DFT results

r²SCAN predicts that Ag2Zn4Ga5 (C2/m) has a lightness in the CIE L*a*b* color space of 92, an a* coordinate in CIELAB color space of 0.00, a b* of 0.00 and a chroma (C*<sub>ab</sub>) of 0.00.
r²SCAN predicts that Y3Zn9Sn2 (Immm) has a lightness in the CIE L*a*b* color space of 79, an a* coordinate in CIELAB color space of 2, a b* of 0.00 and a chroma (C*<sub>ab</sub>) of 2.
r²SCAN predicts that CaYAg<sub>2</sub>Ga<sub>4</sub> (Amm2) has a lightness in the CIE L*a*b* color space of 80, an a* coordinate in CIELAB color space of 0.00, a b* of 3 and a chroma (C*<sub>ab</sub>) of 3.
r²SCAN gives La<sub>2</sub>ZnGa<sub>7</sub> (P-4m2) a lightness in the CIE L*a*b* color space of 82, an a* coordinate in CIELAB color space of 1, a b* of 0.00 and a chroma (C*<sub>ab</sub>) of 1.
r²SCAN predicts that alpha-Ce (Fm-3m) has a lightness in the CIE L*a*b* color space of 89, an a* coordinate in CIELAB color space of -3, a b* of 1 and a chroma (C*<sub>ab</sub>) of 3.
r²SCAN gives ScRu<sub>2</sub>Sn (P4/mmm) a lightness in the CIE L*a*b* color space of 72, an a* coordinate in CIELAB color space of 0.00, a b* of -1 and a chroma (C*<sub>ab</sub>) of 1.
r²SCAN gives CrRu3 (P63/mmc) a lightness in the CIE L*a*b* color space of 86, an a* coordinate in CIELAB color space of -1, a b* of -1 and a chroma (C*<sub>ab</sub>) of 1.
r²SCAN predicts that Pd<sub>5</sub>Ge (C2/m) has a lightness in the CIE L*a*b* color space of 83, an a* coordinate in CIELAB color space of 0.00, a b* of 6 and a chroma (C*<sub>ab</sub>) of 6.
r²SCAN predicts that Sr<sub>3</sub>Pd<sub>8</sub>Bi (R3m) has a lightness in the CIE L*a*b* color space of 77, an a* coordinate in CIELAB color space of 1, a b* of 3 and a chroma (C*<sub>ab</sub>) of 3.
r²SCAN predicts that Y<sub>6</sub>PtAg<sub>5</sub> (Cmmm) has a lightness in the CIE L*a*b* color space of 71, an a* coordinate in CIELAB color space of 4, a b* of 11 and a chroma (C*<sub>ab</sub>) of 12.
r²SCAN predicts that TiTa<sub>2</sub>Nb<sub>2</sub> (C2/m) has a lightness in the CIE L*a*b* color space of 75, an a* coordinate in CIELAB color space of 6, a b* of -1 and a chroma (C*<sub>ab</sub>) of 6.
r²SCAN gives Sr<sub>3</sub>PtIn (C2/m) a lightness in the CIE L*a*b* color space of 78, an a* coordinate in CIELAB color space of -1, a b* of 5 and a chroma (C*<sub>ab</sub>) of 5.